DFT results

crystal  symmetry  case  method  remark  result  experiment
ordered Ga0.25In0.25Al0.5N  C2/m, No. 12  -  DFT (r2SCAN)  -  θ_D^el 764.9 K  -
C2Fe2Sm  I4/mmm, No. 139  (100) biaxial strain, ε = +1.5%  DFT-PBEsol  -  cell volume per atom 11.8 A^3/atom  -
FeRu6Sb  P4/mmm, No. 123  -  PET-OMat-S (machine-learned potential)  -  polycrystalline shear modulus in the Voigt-Reuss-Hill approximation 99.18 GPa; Hill Young's modulus E_H 256.8 GPa; C11 316.1 GPa; C12 154.6 GPa; C13 158.9 GPa; C33 298.7 GPa  -
Ti5Al4  I4/mmm  -  MACE-MPA-0 (machine-learned potential)  -  cell volume per atom 16.3 A^3/atom  -
CdPb2S4Sn  P4mm, No. 99  (001) biaxial strain, ε = +0.5%  PBE0  -  calculated E_g 1.07 eV  -
LuZnSn2  P4/nmm  -  hybrid DFT (HSE06)  -  compression modulus 67 GPa  -
Rb3TaTe4  I-43m, No. 217  -  HSE03  -  calculated E_g (direct) 1.892 eV; orientationally averaged effective hole mass (harmonic average) 0.864 mₑ  -
Cu2InSn  Pmc2_1, No. 26  -  MS1  doubtful: it includes the strain energy of another functional's geometry  formation enthalpy -0.01 eV per atom  -
ordered Ga0.6Al0.4As  I-4m2, No. 119  (001) biaxial strain, ε = -2%  DFT (r2SCAN)  -  lattice strain Δd/d_0 of the (001) planes 1.794 %  -
Cd2PdPt3Y2  P3m1, No. 156  -  DFT-PBEsol  -  cell volume per atom 19.5 A^3/atom  -
GeI3  R-3, No. 148  -  DFT (LDA)  -  calculated E_g (direct) 1.879 eV  -
Ba3Mg2Cu2As4  P-3m1  -  DFT (r2SCAN)  -  formation enthalpy -1.02 eV per atom  -
CdNi2Sc  Fm-3m, No. 225  fixed ScPd2Cd cell  DFT-PBEsol  -  calculated E_g 0.00 eV  -
Ga2Mn2Y  I4/mmm, No. 139  -  MACE-MPA-0 (machine-learned potential)  not the ground state; without LO-TO splitting  highest-frequency Γ mode without LO–TO splitting 221 cm^-1  -
cristobalite-type germanium dioxide  P4_12_12, No. 92  applied [100]–[001] shear of +2.4%  hybrid DFT (HSE06)  -  electron effective mass 0.45 mₑ  -
stannite-type CuInMn2Se4  I-42m, No. 121  +0.5% uniaxial deformation along [110]  vdW-DF-C09  -  magnetization M 0.00 μ_B/atom  -
BaCrO6P  P312, No. 149  fixed BaMoPO6 cell  DFT (r2SCAN)  -  C44 35.88 GPa; maximum atom-resolved spin moment 1.310 Bohr magnetons; Poisson's ratio (Hill) 0.272; polycrystalline P-wave velocity 5.969 km s⁻¹; polycrystalline transverse sound velocity 3.343 km s⁻¹; θ_D^el 463.2 K  -
Pt3V  P6_3/mmc, No. 194  ferromagnetically ordered  PBEsol+SOC  -  magnetization M 0.11 μ_B/atom  Pt3V (Cu3Au type, Pm-3m): saturation moment per atom 0.0253 μB (atomically ordered)
LiPd8  I4/mmm, No. 139  -  DFT (r2SCAN)  -  density of states N(E) averaged over approximately E_F ± 0.2 eV 1.218 states/eV per atom; polycrystalline shear modulus in the Voigt-Reuss-Hill approximation 54.01 GPa; Hill Young's modulus E_H 145.8 GPa; C11 253.7 GPa; C12 92.15 GPa; C13 140.8 GPa  -
Sb4Te3  R-3m, No. 166  (0001) biaxial strain, ε = -0.75%  SevenNet-l3i5+D3(BJ) (machine-learned potential)  -  ΔE vs. the undeformed cell 0.520 meV/atom; average in-plane stress (σ_xx + σ_yy)/2 (tensile > 0) -0.357 GPa  -
Mn3Ru5  I4/mmm, No. 139  -  MACE-MPA-0 (machine-learned potential)  not the ground state  C44 155.9 GPa; Poisson's ratio (Hill) 0.254; polycrystalline P-wave velocity 5.929 km s⁻¹; polycrystalline transverse sound velocity 3.405 km s⁻¹; θ_D^el 475.8 K  -
CCu3S4  I-42m, No. 121  +1% uniaxial deformation along [001]  hybrid DFT (HSE06)  -  calculated E_g 0.00 eV  -
NiW  Pmma, No. 51  -  hybrid DFT (HSE06)  -  calculated E_g 0.00 eV  -
CrPt3  I4/mmm, No. 139  ferromagnetic (100) sheets with alternating magnetization  DFT (r2SCAN)  -  density of states N(E) averaged over approximately E_F ± 0.4 eV 1.003 states/eV per atom; maximum atom-resolved spin moment 3.158 Bohr magnetons  CrPt3 (Pm-3m): ordered moment 2.22 μB (for Cr, 300 K, ordered alloy)
CrAu3  I4/mmm  -  DFT (LDA)  -  formation enthalpy 0.12 eV per atom  -
Sc4As2Se3  C2/m  -  PBE0  -  calculated E_g 1.30 eV  -
ordered CsMgZn3As1.5P1.5  C2, No. 5  ordered C2 structure with 67% unlike-atom pairs  DFT-PBEsol  -  energy measured from that of the C2 ordering with an unlike-pair fraction of 73% -0.080 meV/atom  -
36H-silicon carbide  -  (0001) biaxial strain, ε = +1%  DFT-PBEsol  -  lowest ω_opt(Γ) (< 0 if imaginary) 25.84 cm^-1; ε_∞ (isotropic average) 7.227; zero-frequency electronic refractive index (directional average) 2.688; Δn (n_e − n_o) 0.030  unstrained SiC (3C, F-43m): electronic permittivity 6.5; unstrained SiC (phase not stated): refractive index 2.55, size of the birefringence 0.043 (single crystal, at 589 nm)
Hf3N6Ta2W  P3m1, No. 156  -  DFT-PBEsol  -  unit-cell parameter a 2.996 Å; c lattice constant 16.61 Å; density 14.98 g/cm^3; average nearest-neighbor distance 2.186 Å  -
Au2InGaTe4  I-42m  -  hybrid DFT (HSE06)  doubtful: it includes the strain energy of another functional's geometry  formation enthalpy -0.32 eV per atom  -
Ge2Ni3Pt  P4mm, No. 99  -  DFT (r2SCAN)  -  reflectance (589 nm) 53.06 %; 589 nm refractive index 3.180; extinction coefficient at 589 nm 3.102; 193 nm refractive index 1.603; extinction coefficient at 193 nm 1.958  -
AgLaS  P4/nmm, No. 129  -  WC  -  density of states N(E) averaged over approximately E_F ± 0.2 eV 0.147 states/eV per atom  -